DFT results

* zinc-blende GaAs (space group F-43m), Sr on Ga's site, charge -1, Sr relaxed off the site, no free-carrier scattering, 1e20 defects/cm³: PBEsol (partly with r2SCAN force constants) + T-matrix and Boltzmann transport (remark: the same calculation in r2SCAN missed its lab check on dopants that give free carriers; the defect's scattering is probably a little low; from a small supercell, whose images affect the defect strongly; rough, as an atom is too loosely held to be harmonic) mean phonon-defect scattering rate (0.5 THz) 0.72 ns⁻¹, mean phonon-defect scattering rate (1 THz) 150 ns⁻¹, mean phonon-defect scattering rate (1.5 THz) 100 ns⁻¹, mean phonon-defect scattering rate (2 THz) 85 ns⁻¹, mean phonon-defect scattering rate (3 THz) 58 ns⁻¹, mean phonon-defect scattering rate (4 THz) 56 ns⁻¹
* oxygen-doped wurtzite GaN (6.25% of the anion sites) with 2.08% compensating cation vacancies, stress-free, Ga47N45O3 cell: r2SCAN+rVV10 (remark: not checked against measurements) electromechanical coupling kt² 1.6 %
* the reaction SiH2OC(CH3)(CHC(CH3)(O))* → SiHOC(CH3)(CHC(CH3)(O))* + H* on Ni/Si-terminated NiSi(111): r2SCAN+rVV10//rev-vdW-DF2 (remark: not checked against measurements) reaction energy (each species adsorbed separately) -0.32 eV
* reaction MoOCl4(g) + Si2H6(g) → Mo(s) + 2 SiCl2(g) + 3 H2(g) + 1/2 O2(g): r2SCAN+rVV10//rev-vdW-DF2 (remark: this method missed its lab check, putting depositions too far uphill) electronic reaction energy 3.22 eV, reaction free energy with each gas at 1 bar (200 °C) 0.82 eV, reaction free energy with each gas at 1 bar (300 °C) 0.37 eV, reaction free energy with each gas at 1 bar (400 °C) -0.08 eV
* amorphous In-Ga mixed oxide with a molar In-to-Ga ratio of 1:1, In atom (neighbours O at 2.04, 2.07, 2.08 and 2.10 Å; nearest metal Ga at 3.14 Å; 2.22 Å from the defect) at an O vacancy (charge +2; the missing O was bonded to 2 In and 1 Ga; nearest metals In at 2.2 Å, In at 2.4 Å, Ga at 2.8 Å, Ga at 3.1 Å and Ga at 3.4 Å): r2SCAN ΔSCF (remark: not checked against measurements; a learned potential made the glass; includes a lasting rearrangement of the glass; without the cell's charged background, about 0.2 eV higher per unit of positive charge) core-level In 3d binding-energy shift (relative to its element's mean in the defect-free film) 0.64 eV
* OH-terminated amorphous HfO2 (6.7 OH nm⁻²), reaction O-H* + Hf(MeCp)2Me2 → O-Hf(MeCp)2Me* + CH4 (Hf(MeCp)2Me2 = dimethylbis(methylcyclopentadienyl)hafnium) at a full inhibitor layer of butanethiol (bound by BuSH + OH* → C4H9S* + H2O; 3.3 per nm²), 1.19 nm² cell: ωB97M-V//r2SCAN+rVV10 (remark: not checked against measurements; a surface atom is drawn up, over an unknown barrier; an unconfirmed saddle; one patch of a glass that a learned potential made) transition-state energy (relative to the separated reactants) 1.40 eV, activation barrier (from the adsorbed state) 2.36 eV, shift of the transition-state energy by the inhibitor (inhibited less uninhibited surface, each at its best site) 1.84 eV
* gas-phase dissociation Ti(NMe2)⁺ → Ti⁺ + NMe2: ωB97M-V//ωB97X-D3(BJ) (remark: not checked against measurements; unsure, as CCSD(T) disagrees) dissociation energy at 0 K 3.48 eV
* H-passivated Si(100)-2×1 with each dimer atom bonded to one H, reaction Si-H* + MoOCl4 → Si-Cl* + MoHOCl3, 1.18 nm² cell: optB88-vdW//r2SCAN+rVV10 (remark: r2SCAN+rVV10 missed its lab check on barriers) transition-state energy (relative to the separated reactants) -0.04 eV
* CH2(ads) → CH(ads) + H(ads) on Al3Sc(111) with mixed Al/Sc termination: rev-vdW-DF2 (remark: this method missed its lab check) activation barrier from the adsorbed reactant 1.29 eV
* reaction SiFBr(g) → SiF(g) + Br(g): r2SCAN-D4//ωB97X-D3(BJ) (remark: not checked against measurements) bond dissociation energy at 0 K 3.98 eV
* the gas-phase dissociative electron attachment e⁻ + PH2(SiMe3) → PH2 + SiMe3⁻: r2SCAN-D4//ωB97X-D3(BJ) (remark: not checked against measurements) thermochemical threshold energy at 0 K 2.33 eV
* electron-induced dipolar dissociation of gaseous H3PO4 into HOPO2OH⁻ and H⁺, parent molecule: phosphoric acid: ωB97M-V//ωB97X-D3(BJ) (remark: not checked against measurements) thermochemical threshold energy at 0 K 14.09 eV
* [NbO(NO3)(OH)2(H2O)2](aq), distorted octahedral, singlet, ligand bound by 1 O; ligand, in any protonation state: nitrate: B3LYP-D4/C-PCM with no outer waters bond length from Nb to the ligand's O 2.399 Å, bond length from Nb to oxo 1.719 Å, bond length from Nb to hydroxide 1.921 Å, shortest bond length from Nb to water 2.222 Å, longest bond length from Nb to water 2.263 Å
* aqueous conversion of [Sn(C2H8N2)(H2O)2]²⁺ (distorted seesaw, singlet, ligand bound by 2 amine N) to [Sn(C2H9N2)(OH)(H2O)2]²⁺ (seesaw, singlet, ligand bound by 1 amine N, protonated at amine N), balanced by liquid water; ligand, in any protonation state: ethylenediamine: PBE0-D3(BJ)/SMD//B3LYP-D4 with no outer waters (remark: not checked against measurements) standard Gibbs energy change at 25 °C 11.5 kJ/mol
* gaseous NbCp(CO)4, 10 Pa in 100 Pa of N2: unimolecular rate theory on ωB97M-V//PBE0-D3(BJ) (remark: this method missed its lab check on main-group rates; the fastest channel needs a change of spin, so may be far slower; unsure, as CCSD(T) disagrees; a ground state's spin is unsure) log10 of an upper bound on the total one-step unimolecular decomposition rate in s⁻¹ (100 °C) -2.0, log10 of an upper bound on the total one-step unimolecular decomposition rate in s⁻¹ (200 °C) 2.6, log10 of an upper bound on the total one-step unimolecular decomposition rate in s⁻¹ (300 °C) 5.0, log10 of an upper bound on the total one-step unimolecular decomposition rate in s⁻¹ (400 °C) 6.0, temperature at which an upper bound on the total one-step unimolecular decomposition rate reaches 0.01 s⁻¹ 100 °C
* amorphous In-Ga-Zn-O (In:Ga:Zn = 3:1:2), O atom (bonded to 1 In, 1 Ga and 2 Zn at 1.90 to 2.32 Å), defect-free, quenched sample 3: r2SCAN with semicore states (remark: such values missed their lab check; a learned potential made the glass) quadrupole coupling C_Q of ¹⁷O -2.27 MHz
* amorphous Al2O3 with 7.2 OH per nm², reaction O-H* + SiHCl3 → O-SiHCl2* + HCl, 1.11 nm² cell, gas at 10 Pa: transition-state theory on HSE06-D3(BJ)//r2SCAN+rVV10 (remark: r2SCAN+rVV10 missed its lab check on sticking probabilities; one patch of a glass that a learned potential made; other bonds change too; the slab has a lower form) log10 of the reverse rate constant in s⁻¹ (250 °C) 6.2, log10 of the reaction probability per collision (250 °C) 0.0
* GaN (space group P63mc), ordered alloy with In on 1 of 6 Ga sites, wurtzite structure, neutral Ga5InN6 cell of symmetry P31m, in tension along [0001], other stresses relaxed: DFT-r2SCAN transverse strain (perpendicular to the load and to [2-1-10], at 1% tensile strain) -0.2 %, transverse strain (perpendicular to the load and to [2-1-10], at 2.5% tensile strain) -0.5 %, transverse strain (perpendicular to the load and to [2-1-10], at 5% tensile strain) -0.9 %, transverse strain (perpendicular to the load and to [2-1-10], at 7.5% tensile strain) -1.2 %, transverse strain (perpendicular to the load and to [2-1-10], at 10% tensile strain) -1.4 %, transverse strain (perpendicular to the load and to [2-1-10], at 12.5% tensile strain) -1.5 %
* ring fragment cyclo[CH(Si)CHCHCHCH] adsorbed on the Si-terminated NbSi2(10-12) facet: optB88-vdW//rev-vdW-DF2 (remark: the same calculation in rev-vdW-DF2 missed its lab check) formation energy (against SiH4(g), CH4(g) and H2(g)) 4.69 eV
* anatase TiO2 with 1 Y for Ti and 1 Ta for Ti in 8 formula units, lowest arrangement found, stress-free, space group P1, the ideal anatase cell's axes a ≤ b: DFT-PBEsol (remark: not checked against measurements; the cell is polar, so this may be a frozen ferroelectric's response; includes local shifts around the defects) ionic polarization from formal charges 5.0 μC/cm²
* third transition state in the aqueous cleavage of the Hf-N bond of Hf(OH)3-NH2 (a cluster model of the oxidised surface of a nitride of Hf) by H2O2 (keeping its O-O bond), 3 further explicit waters, etchant at 1 mol/L, a path on which the metal first binds the new group; at this point: Hf-O forms and 2 H transfers: ωB97M-V/SMD//B3LYP-D4 Hf-N Wiberg bond order (bond to the leaving group) 0.34, intrinsic atomic orbital charge on the central Hf 1.67 e, intrinsic atomic orbital charge on the leaving N -0.79 e, Hf-O Wiberg bond order (forming bond) 0.45
* AlN with 8.33% cation-site B doping in the layered-hexagonal (h-BN-type) phase, layers held planar, clamped to the wurtzite phase's (0001) plane at -1% biaxial strain, one quasi-random Al44B4N48 cell: r2SCAN+rVV10 (remark: not checked against measurements) lattice constant a 3.031 Å, lattice constant c 4.657 Å
* AbA/BcB/AbA/BaB/AbA-stacked 5-layer WSe2, sites lettered from the bottom, anions in capitals: optB86b-vdW (remark: not checked against measurements) valence band maximum relative to the vacuum above -5.035 eV, conduction band minimum relative to the vacuum above -3.976 eV
* hydrogen interstitial (H_i) in low-density amorphous InGaZnO4, density 5.24 g/cc, 168-atom sample no. 8, Fermi level at the conduction band minimum, against ½H2: DFT-HSE06 (remark: a learned potential made the glass; not checked against measurements) formation energy at the most stable site (charge +1) -1.09 eV, formation energy at the most stable site (charge -1, counting only the hydride at -1) 0.56 eV
* amorphous SiO2 with 4.1 OH per nm², methanesulfonic acid adsorbed, 1.45 nm² cell: transition-state theory on rev-vdW-DF2//r2SCAN+rVV10 (remark: not checked against measurements; one patch of a glass that a learned potential made; the slab has a lower form) Arrhenius activation energy of molecular desorption (250 °C) 1.08 eV, log10 of the rate constant of molecular desorption in s⁻¹ (150 °C) 5.4, log10 of the rate constant of molecular desorption in s⁻¹ (250 °C) 7.8, log10 of the rate constant of molecular desorption in s⁻¹ (350 °C) 9.5, log10 of the rate constant of molecular desorption in s⁻¹ (450 °C) 10.7
* HfI4(ads) on Si0.5Ge0.5(100)-(2×1)-H, with two H per dimer, one on each atom, coverage 0.82 per nm², intact: ωB97M-V//r2SCAN+rVV10 (remark: not checked against measurements; one random arrangement of the alloy) adsorption energy (negative if bound) -0.70 eV
* V_O near the a-Al2O3/a-InGa3Zn2O8 interface, 0.4 Å into the amorphous Al2O3 from interface 2, total charge +2, reaction: H in the O vacancy + H on a nearby anion → the vacancy + H2: DFT-r2SCAN (remark: one path at one site in one model; the H2 is bound to the site; an end point may not be fully relaxed; a doubtful saddle; no saddle lies above both ends; more than one step, with one saddle converged; the path dips below its start; the reactants have a lower arrangement; not checked against measurements) forward barrier 0.53 eV
* loss of one H atom from adsorbed CH2C(O)CHCHCHCH to the Ir(211) surface, leaving CHCHCHCHC(CH)O* and H*: harmonic transition-state theory on rev-vdW-DF2 (remark: this method missed its lab check on barriers) log10 of the forward rate constant in s⁻¹ (200 °C) 7.7, log10 of the forward rate constant in s⁻¹ (300 °C) 8.7, log10 of the forward rate constant in s⁻¹ (400 °C) 9.4, log10 of the backward rate constant in s⁻¹ (300 °C, per site at unit coverages) 5.1
* amorphous In-Zn oxide (In:Zn = 1:1), O atom (bonded to 2 In and 2 Zn; 2.63 Å from the defect) at an O vacancy holding two H (charge 0; as two H on metals; the missing O was bonded to 4 In; nearest metals In at 2.1 Å, In at 2.2 Å, In at 2.2 Å, In at 2.3 Å and Zn at 3.5 Å): DFT-r2SCAN (remark: such values missed their lab check; a learned potential made the glass) quadrupole coupling C_Q of ¹⁷O -1.68 MHz, field-gradient asymmetry η 0.42
* 4H-CSi, Si-site Au, on the hexagonal site of Si, net spin 1 μB at charge -2 and 0 μB at charge -3: DFT-HSE06 (remark: such values missed their lab check) relaxation energy (charge -2, from the geometry of charge -3) 0.25 eV, Huang Rhys factor (charge -2, from the geometry of charge -3) 3.4, effective phonon energy (charge -2, along the -2/-3 configuration coordinate) 62 meV, relaxation energy (charge -3, from the geometry of charge -2) 0.26 eV, Huang Rhys factor (charge -3, from the geometry of charge -2) 3.4, effective phonon energy (charge -3, along the -2/-3 configuration coordinate) 64 meV
* reaction TiCpCl3* → Ti(cyclo[CCHCHCHCH])Cl3* + H* on Si-terminated C54-TiSi2(111) precovered with 8.8 Cl per nm², 1.36 nm² cell: optB88-vdW//rev-vdW-DF2 (remark: the same calculation in rev-vdW-DF2 missed its lab check on clean surfaces' barriers; the surface itself rearranges; the layer rearranges into a lower form than its reference; the barrier may be too high, as the path starts above the reactants' lowest state; counts from the reactant's rearranged layer; the top may be too high, as its layer is in a higher form than the reactant's; the search may have missed a lower arrangement of the layer; may include a further rebuilding of the surface) activation barrier from the adsorbed reactant 2.59 eV
* wurtzite AlN, N-site C, charge +2, spin 1/2, about Cs symmetry, nucleus: Al with 3 N at 1.84 to 1.89 Å and 1 C at 2.30 Å, 2.3 Å from the atom with the most spin, mean of 2 alike: PBEsol on HSE06 geometries (remark: this charge is never the stable one; the ground state is unsure; the isotropic part lacks core polarization) isotropic ²⁷Al hyperfine coupling a 30.5 MHz, axial ²⁷Al hyperfine coupling b (A∥ = a + 2b) 7.66 MHz